r2SCAN+rVV10 run on Ge(100)-(2×1), with one Cl on each dimer atom, after replacing 1.6 Cl per nm² by F, 1.28 nm² cell finished: mean Bader charge before the modification (surface Ge bonded to 1 F of the added atoms) = 0.52 e, mean Bader charge after the modification (surface Ge bonded to 1 F of the added atoms) = 0.72 e, mean length of the intact back bonds to Ge before the modification (surface Ge bonded to 1 F of the added atoms) = 2.473 Å, mean length of the intact back bonds to Ge after the modification (surface Ge bonded to 1 F of the added atoms) = 2.474 Å
r2SCAN+rVV10 run on initially bare CoSi2(111), ending in a Si-Co-Si trilayer, after adsorbing 16.4 N per nm², 1.10 nm² cell (remark: a rebuilt layer, which a real surface needn't reach; r2SCAN+rVV10's magnetism here may be an artefact) finished: mean Bader charge before the modification (surface Si bonded to 3 N of the added atoms) = 0.43 e, mean Bader charge after the modification (surface Si bonded to 3 N of the added atoms) = 2.44 e, mean length of the intact back bonds to Co before the modification (surface Si bonded to 3 N of the added atoms) = 2.263 Å, mean length of the intact back bonds to Co after the modification (surface Si bonded to 3 N of the added atoms) = 2.293 Å
r2SCAN+rVV10 run on rearranged configuration of clean monoclinic ZrO₂(001) after HCl adsorption at 0.9 molecules/nm², 1.07 nm² cell finished: mean Bader charge before the modification (surface Zr bonded to 1 Cl of the added atoms) = 2.62 e, mean Bader charge after the modification (surface Zr bonded to 1 Cl of the added atoms) = 2.64 e, mean length of the intact back bonds to O before the modification (surface Zr bonded to 1 Cl of the added atoms) = 2.099 Å, mean length of the intact back bonds to O after the modification (surface Zr bonded to 1 Cl of the added atoms) = 2.138 Å
r2SCAN+rVV10 run on 4H-polytype SiC(0001̄) with a single H on each top C atom, after it has adsorbed 1.0 HF per nm², 0.98 nm² cell (remark: a rebuilt layer, which a real surface needn't reach; on the hexagonally stacked one of this polytype's two terraces) finished: mean Bader charge before the modification (surface Si bonded to 1 F of the added atoms) = 2.91 e, mean Bader charge after the modification (surface Si bonded to 1 F of the added atoms) = 3.01 e, mean length of the intact back bonds to C before the modification (surface Si bonded to 1 F of the added atoms) = 1.873 Å, mean length of the intact back bonds to C after the modification (surface Si bonded to 1 F of the added atoms) = 1.881 Å
r2SCAN+rVV10 run on H-terminated Si(110) (one H per top Si atom) with 9.6 H per nm² replaced by I, 1.25 nm² cell (remark: a rebuilt layer, which a real surface needn't reach) finished: mean Bader charge before the modification (surface Si bonded to 1 I of the added atoms) = 0.50 e, mean length of the intact back bonds to Si before the modification (surface Si bonded to 1 I of the added atoms) = 2.347 Å, mean length of the intact back bonds to Si after the modification (surface Si bonded to 1 I of the added atoms) = 2.344 Å
r2SCAN+rVV10 run on HCl-treated amorphous InGaZnO₄ (bare before treatment, 3.4 HCl/nm² adsorbed), 1.16 nm² cell (remark: a rebuilt layer, which a real surface needn't reach; one patch of a glass that a learned potential made) finished: mean Bader charge before the modification (surface Ga bonded to 1 Cl of the added atoms) = 1.90 e, mean Bader charge after the modification (surface Ga bonded to 1 Cl of the added atoms) = 1.86 e, mean length of the intact back bonds to O before the modification (surface Ga bonded to 1 Cl of the added atoms) = 1.852 Å, mean length of the intact back bonds to O after the modification (surface Ga bonded to 1 Cl of the added atoms) = 1.851 Å
r2SCAN+rVV10 run on initially bare Mo(100), after adsorbing 20.2 H per nm², 0.79 nm² cell (remark: r2SCAN+rVV10's magnetism here may be an artefact) finished: mean Bader charge before the modification (surface Mo bonded to 4 H of the added atoms) = -0.10 e, mean Bader charge after the modification (surface Mo bonded to 4 H of the added atoms) = 0.73 e, mean length of the intact back bonds to Mo before the modification (surface Mo bonded to 4 H of the added atoms) = 2.713 Å, mean length of the intact back bonds to Mo after the modification (surface Mo bonded to 4 H of the added atoms) = 2.867 Å
r2SCAN+rVV10 run on initially bare Si0.5Ge0.5(100), with buckled dimers (p(2×2)), after adsorbing 13.1 H per nm², 1.23 nm² cell (remark: a rebuilt layer, which a real surface needn't reach; one random arrangement of the alloy) finished: mean Bader charge before the modification (lifted surface Si bonded to 3 H of the added atoms) = -0.15 e, mean Bader charge after the modification (lifted surface Si bonded to 3 H of the added atoms) = 2.22 e, mean length of the intact back bonds to Ge before the modification (lifted surface Si bonded to 3 H of the added atoms) = 2.455 Å, mean length of the intact back bonds to Ge after the modification (lifted surface Si bonded to 3 H of the added atoms) = 2.384 Å
r2SCAN+rVV10 run on surface formed by adsorbing 14.2 O per nm² on clean NiSi(010) (Miller indices in the Pnma cell whose shortest axis is b), 1.13 nm² cell (remark: a rebuilt layer, which a real surface needn't reach; the starting surface has a lower form) finished: mean Bader charge before the modification (lifted surface Si bonded to 4 O of the added atoms) = 0.30 e, mean Bader charge after the modification (lifted surface Si bonded to 4 O of the added atoms) = 3.34 e
r2SCAN+rVV10 run on GaAs(110) + 4.4 H/nm² (adsorbed on the bare surface), 1.35 nm² cell finished: mean Bader charge before the modification (surface Ga bonded to 1 H of the added atoms) = 0.68 e, mean Bader charge after the modification (surface Ga bonded to 1 H of the added atoms) = 0.89 e, mean length of the intact back bonds to As before the modification (surface Ga bonded to 1 H of the added atoms) = 2.416 Å, mean length of the intact back bonds to As after the modification (surface Ga bonded to 1 H of the added atoms) = 2.454 Å
r2SCAN+rVV10 run on initially bare amorphous Al2O3, after adsorbing 14.4 HCl per nm², 1.11 nm² cell (remark: a rebuilt layer, which a real surface needn't reach; one patch of a glass that a learned potential made) finished: mean Bader charge before the modification (surface O bonded to 1 H of the added atoms) = -1.71 e, mean Bader charge after the modification (surface O bonded to 1 H of the added atoms) = -1.52 e, mean length of the intact back bonds to Al before the modification (surface O bonded to 1 H of the added atoms) = 1.773 Å, mean length of the intact back bonds to Al after the modification (surface O bonded to 1 H of the added atoms) = 1.830 Å
r2SCAN+rVV10 run on GaN(10-10), with one NH2 on each top Ga and one H on each top N, after replacing 1.0 NH2 per nm² by F, 0.99 nm² cell finished: mean Bader charge before the modification (surface Ga bonded to 1 F of the added atoms) = 1.69 e, mean Bader charge after the modification (surface Ga bonded to 1 F of the added atoms) = 1.78 e, mean length of the intact back bonds to N before the modification (surface Ga bonded to 1 F of the added atoms) = 1.955 Å, mean length of the intact back bonds to N after the modification (surface Ga bonded to 1 F of the added atoms) = 1.925 Å
r2SCAN+rVV10 run on tetragonal SrTiO₃(001) (SrO termination), clean at the outset, after O→Cl exchange of 0.8 O per nm² with 2 Cl per O removed, 1.21 nm² cell finished: mean Bader charge before the modification (surface Ti bonded to 1 Cl of the added atoms) = 2.32 e, mean Bader charge after the modification (surface Ti bonded to 1 Cl of the added atoms) = 2.27 e, mean length of the intact back bonds to O before the modification (surface Ti bonded to 1 Cl of the added atoms) = 1.957 Å, mean length of the intact back bonds to O after the modification (surface Ti bonded to 1 Cl of the added atoms) = 1.897 Å
r2SCAN+rVV10 run on Nb(110) surface carrying 1.1 adsorbed fluorine atoms per nm², with no termination before adsorption, 0.92 nm² cell finished: mean Bader charge before the modification (surface Nb bonded to 1 F of the added atoms) = -0.10 e, mean Bader charge after the modification (surface Nb bonded to 1 F of the added atoms) = 0.16 e, mean length of the intact back bonds to Nb before the modification (surface Nb bonded to 1 F of the added atoms) = 2.827 Å, mean length of the intact back bonds to Nb after the modification (surface Nb bonded to 1 F of the added atoms) = 2.853 Å
r2SCAN+rVV10 run on OH-bearing a-Ta₂O₅ + 3.1 HCl(ads)/nm² in a rearranged geometry, 1.27 nm² cell (remark: one patch of a glass that a learned potential made; the starting surface has a lower form) finished: mean Bader charge before the modification (surface O bonded to 1 H of the added atoms) = -1.19 e, mean Bader charge after the modification (surface O bonded to 1 H of the added atoms) = -1.25 e, mean length of the intact back bonds to Ta before the modification (surface O bonded to 1 H of the added atoms) = 1.948 Å, mean length of the intact back bonds to Ta after the modification (surface O bonded to 1 H of the added atoms) = 2.103 Å
r2SCAN+rVV10 run on Ir(100) surface carrying 0.9 adsorbed nitrogen atoms per nm², with no termination before adsorption, 1.18 nm² cell finished: mean Bader charge before the modification (surface Ir bonded to 1 N of the added atoms) = -0.06 e, mean Bader charge after the modification (surface Ir bonded to 1 N of the added atoms) = 0.15 e, mean length of the intact back bonds to Ir before the modification (surface Ir bonded to 1 N of the added atoms) = 2.673 Å, mean length of the intact back bonds to Ir after the modification (surface Ir bonded to 1 N of the added atoms) = 2.698 Å